DFT results

compound  symmetry  case  method  result
ordered Mo1.5W0.5Sb3  Cm, monoclinic  -  PET-MAD-S 1.6 (machine-learned potential)  formation energy per atom 0.1 eV per atom
ThCr2Si2-type LaCo2Si2  -  -  DFT (PBEsol)  density of electronic states g(E) within roughly 0.4 eV on either side of the Fermi level 0.788 states/eV per atom
Cd3Zn2S5  Imm2  (100) surface, 5.9 Å film  r2SCAN meta-GGA  ionization potential (IP) 6.1 eV
WAl12  Im-3, cubic  titanium substitutional on aluminum, 4.17% Ti-doped  r2SCAN meta-GGA  lattice constant a 7.548 Å; average nearest-neighbor distance at the 11-coordinate dopant site 2.813 Å; relative change in volume per atom 0.369 %
SrCoGa5  P4/mmm, tetragonal  aluminum substitutional on gallium (12-fold site), on 1 of 20 sublattice sites  DFT (PBEsol)  density of electronic states g(E) within roughly 0.4 eV on either side of the Fermi level 0.421 states/eV per atom
Fr2VOF5  I4mm  (100) surface, 6.3 Å film  r2SCAN meta-GGA  CBM depth below vacuum 4.4 eV
LaCu2F6  C2/m, monoclinic  (1 1 0) surface plane, 11.1 Å thick film  r²SCAN+D4  net magnetic moment μ 0.1 μB/atom
beta-CoGa  -  tantalum substitutional on cobalt, on 1 of 16 sublattice sites  DFT (PBEsol)  substitution energy E_sub 1.9 eV